The etch step *AlF + *N + HF(g) + HF(g) → *AlF-F + *N-H + HF(g) (HF splitting its H-F bond over AlF and N, with a second HF as the proton's relay) on (10-10) face of AlN with one F adsorbed on each topmost Al site and one H on each topmost N site (0.93 nm² surface cell) was studied in HSE06-D3(BJ)//r²SCAN+rVV10 (remark: not checked against measurements; a higher saddle may lie on the way; the saddle covers only a later part of the step), where its activation barrier (from the adsorbed state) equals 1.70 eV and its transition-state energy (relative to the separated reactants) equals 0.72 eV. The reaction B-N + H2O → B-OH + H-N of one molecule with one B-N bond in amorphous SiBCN with 8% H (modelled as Si28B24N54C8H10) (lowest found in a search over such bonds) was studied in rev-vdW-DF2 on r²SCAN+rVV10 geometries (remark: barely checked against measurements; the glass is a bond-switching model; this glass's gap and easiest reactions may be those of defects; probably about 0.2 eV too low, to judge by coupled cluster on molecules; the attacked bond doesn't fully break), where its transition-state energy (relative to the free gas and the empty glass) equals -0.25 eV. Within transition-state theory on rev-vdW-DF2//r²SCAN+rVV10, the reaction CH3O3S* + H2O → MeSO3H + OH* at a full inhibitor layer of methanesulfonic acid (bound by MeSO3H + NH2* → CH3SO3* + NH3; 3.4 per nm²) on a-Si<sub>3</sub>N<sub>4</sub> with 4.3 NH<sub>2</sub>/nm² and 4.3 NH/nm² (at a gas pressure of 10 Pa, in a 1.16 nm² simulation cell) (remark: r2SCAN+rVV10 missed its lab check on layers' densities and losses; its edge-sharing tetrahedra may be unusually reactive; one patch of a glass that a learned potential made; the loss may only thin the layer; the slab has a lower form) is found to have a log10 of the net rate per site in s⁻¹, ignoring competing reactions (150 °C) of -13.5, a log10 of the net rate per site in s⁻¹, ignoring competing reactions (250 °C) of -10.8, a log10 of the net rate per site in s⁻¹, ignoring competing reactions (350 °C) of -8.9 and a log10 of the net rate per site in s⁻¹, ignoring competing reactions (450 °C) of -7.6. Within r²SCAN ΔSCF on r²SCAN+rVV10 geometries, a surface Ru atom (bonded to 6 Al and 4 Ru, and to Br of the adsorbate; 0.1 Å above the adsorbate-free surface's top heavy atom; one of 2 alike) beside adsorbed atomic Br on clean RuAl(110) slab (θ = 1.00 nm⁻²) (remark: its lab check passed, but had no case like this) is found to have a core-level Ru 3d5/2 binding-energy shift (relative to the substrate's own line) of 0.07 eV, an initial-state part of the Ru 3d5/2 shift (relative to the substrate's own line) of 0.21 eV and a final-state (screening) part of the Ru 3d5/2 shift (relative to the substrate's own line) of -0.14 eV. gaseous C2H5 (name: ethyl radical) was studied in r²SCAN-D4//ωB97X-D3(BJ) (remark: this method's mean absolute error is over its lab check's limit; more diffuse functions might bind the anion more; the ion is at best metastable), where its adiabatic electron affinity equals -0.44 eV. Rh(PF<sub>3</sub>)<sub>2</sub>* → Rh(PF<sub>3</sub>)* + PF<sub>3</sub>* on Rh(111) was studied in rev-vdW-DF2 (remark: this method puts whole depositions too far uphill), where its reaction energy (each species adsorbed separately) equals -0.05 eV. the aqueous reaction Si(OH)<sub>3</sub>-NHSiH<sub>3</sub> + HF + H<sub>3</sub>O⁺ (Si–N cleavage, silicon nitride cluster model) (reactants plus 3 explicit H2O, preformed etchant complex conc. 1 M, associative mechanism) was studied in ωB97M-V/SMD//B3LYP-D4 (remark: this method missed its lab check; ωB97M-V's Si-N barriers are far below those from measured etch rates), where its gas-phase electronic part of the Gibbs energy barrier at 25 °C equals -111.7 kJ/mol, its continuum solvation part of the Gibbs energy barrier at 25 °C equals 67.6 kJ/mol, its zero-point part of the Gibbs energy barrier at 25 °C equals 15.8 kJ/mol, its thermal enthalpy part of the Gibbs energy barrier at 25 °C equals -1.3 kJ/mol and its entropic (-TΔS) part of the Gibbs energy barrier at 25 °C equals 57.1 kJ/mol. Within optB88-vdW//rev-vdW-DF2, the elementary step *Ru(hfac)(CO) → *Ru(CO) + *hfac over Ru(0001) (hfac: hexafluoroacetylacetonate) (remark: this method puts whole depositions too far uphill) is found to have a reaction energy (each species adsorbed separately) of 0.16 eV. A substitutional indium impurity at the carbon site (InC) in 3C-silicon carbide (space group F-43m) (optimal growth conditions for doping, In at 0 eV and C at -0.59 eV on a chemical-potential scale where the pure elements are 0) was studied in r²SCAN with HSE06 band edges (remark: not converged with the cell's size; not checked against measurements), where its formation energy with Fermi level at valence band top (charge +2) equals 6.18 eV, its formation energy with Fermi level at valence band top (charge +1) equals 7.50 eV, its formation energy with Fermi level at valence band top (charge 0) equals 9.24 eV, its formation energy with Fermi level at valence band top (charge -1) equals 11.44 eV and its formation energy with Fermi level in mid gap equals 8.40 eV. Within ωB97M-V//ωB97X-D3(BJ), the gas-phase dissociative ionization e⁻ + InH(OiPr) → InH⁺ + OiPr + 2 e⁻ (remark: not checked against measurements) is found to have a thermochemical threshold energy at 0 K of 9.89 eV. gaseous FeCpH(CO)2 (name: dicarbonyl(cyclopentadienyl)hydridoiron) was studied in B2GP-PLYP-D3(BJ)//ωB97X-D3(BJ) (remark: not checked against measurements; the double hybrid and the other functionals disagree; spin-contaminated), where its adiabatic electron affinity equals -0.48 eV. Within B2GP-PLYP-D3(BJ)//ωB97X-D3(BJ), the gas-phase dissociation RhCp(CO)(N2) → RhCp(N2) + CO (remark: not checked against measurements; a ground state's spin is unsure) is found to have a bond dissociation energy at 0 K of 2.58 eV. Within r²SCAN+rVV10, the etch step CH3Cl(g) → CH3 (on 1 N) + Cl (on 1 Ga) (CH3Cl breaking its C-Cl bond) on bare GaN(10-10) (0.99 nm² cell) (remark: not checked against measurements) is found to have an adsorption energy before reaction (negative if bound) of -0.84 eV and a reaction energy (from the separated reactants to the product) of -2.52 eV. MoI adsorbed on Mo/N-terminated β-Mo2N(001) was studied in optB88-vdW//rev-vdW-DF2 (remark: the same calculation in rev-vdW-DF2 missed its lab check), where its formation energy (against Mo(s), HI(g) and H2(g)) equals -0.65 eV. Within DFT-PBEsol, HfO<sub>2</sub> in space group Pca2₁ (No. 29) (ε<sub>biax</sub> = -2%, (011) film, monodomain, axes: 1 long, 3 along P (P = 0 in fluorite)) (remark: not checked against measurements) is found to have a piezoelectric constant e33 of -1.37 C/m², a piezoelectric constant e31 of -0.96 C/m², a piezoelectric constant e32 of -1.23 C/m², a piezoelectric constant e15 of -0.03 C/m² and a piezoelectric constant e24 of 0.84 C/m². A freestanding (110) thin film (t = 1.8 nm) of cobalt aluminide (CoAl) (space group Pm-3m) (9-monolayer film, J ∥ [1-10], 300 K) was studied in RPBE on rescaled PBEsol geometries (remark: not checked against measurements), where its ballistic conductance per width (Fermi level shifted by -0.2 eV) equals 10.8 G₀/nm, its ballistic conductance per width (Fermi level shifted by -0.1 eV) equals 9.27 G₀/nm, its ballistic conductance per width (Fermi level shifted by +0.1 eV) equals 9.60 G₀/nm and its ballistic conductance per width (Fermi level shifted by +0.2 eV) equals 12.7 G₀/nm.